Task: estimate the SevenNet-0 (machine-learned potential) result for RuIrCuAl3 (P2/m).
Answer: lowest zone-centre optic mode frequency (negative when imaginary) 69.17 1/cm

Task: estimate the GGA-PBEsol result for AgSnCl$_3$ (P1) (remark: without LO-TO splitting).
Answer: top zone-centre optical mode 238 1/cm

Task: estimate the GGA-PBEsol result for Sr$_2$MgAlIn$_2$ (Cm) (+2.25% axial strain along [010] at fixed cross-section).
Answer: D(E) averaged from about 0.2 eV below to about 0.2 eV above E$_F$ 0.432 states/eV per atom, strain energy 3.413 meV per atom and uniaxial stress (tension positive) 1.670 GPa

Q: What does HSE12s give for TaNbAsP (Pmm2) (-1% biaxial strain in the (001) plane)?
A: The theoretical energy band gap is 0.00 eV.

Task: estimate the SevenNet-0 (machine-learned potential) result for PdAlO2 (R-3m).
Answer: G$_H$ 78.30 GPa, Young's modulus (Voigt–Reuss–Hill average) 207.9 GPa, elastic constant C$_{11}$ 306.3 GPa, elastic constant C$_{12}$ 133.5 GPa, elastic constant C$_{13}$ 105.5 GPa and elastic constant C$_{33}$ 553.0 GPa

Task: estimate the HSE06 hybrid DFT result for Mg$_4$Pt$_3$AuGa$_2$ (C2).
Answer: theoretical energy band gap 0.00 eV

Task: estimate the r2SCAN meta-GGA result for La6AsP3Se2 (C2) (+2.4% biaxial strain in the (100) plane).
Answer: theoretical energy band gap 0.00 eV

Q: What does GGA-PBEsol give for Mg2ScZn (P4mm)?
A: The resistivity ρ at 300 K is 19.3 uOhm cm.